Al2C in P-3m1 by r2SCAN => ε″ (interband, 0.5 eV) 3.2, ε″ (interband, 0.75 eV) 13, ε″ (interband, 1 eV) 10, ε″ (interband, 1.25 eV) 9.0, ε″ (interband, 1.5 eV) 9.2, ε″ (interband, 2 eV) 12